Calculations on a Cs$_{3}$Bi$_{2}$Cu$_{3}$O$_{6}$(01-15) slab (R-3m, No. 166) with r²SCAN yield a surface formation energy of 0.14 J/m2.
With RPBE, we obtain for a Pd$_{2}$WTe$_{6}$(0001) slab (P-31m, No. 162) (slab: large) an E$_{ad}$ of H using RPBE of 0.22 eV, an OOH adsorption energy (RPBE) of 4.31 eV and a RPBE adsorption energy of H relative to that of OOH of -4.09 eV.